Simulation summary

| Crystal | System | Theory | Remark | Result |
|---|---|---|---|---|
| Cl atom elimination from HfCl₂(NH₂) upon gas-phase electron capture to leave the HfCl(NH₂)⁻ anion | - | ωB97M-V//ωB97X-D3(BJ) | not checked against measurements | thermochemical reaction threshold ΔE(0 K) 4.49 eV |
| free-standing (001) slab of polar orthorhombic (Pca21) ZrO₂ with 6 cation layers | polar axis c, with 4 H2O taken up on each face per 27 Å² cell, faces named by its polarization as cut | r2SCAN on r2SCAN+rVV10 geometries | not checked against measurements | polymorph energy of the bulk from which the slab was cut, measured from the monoclinic (P21/c) bulk 50.0 meV per cation |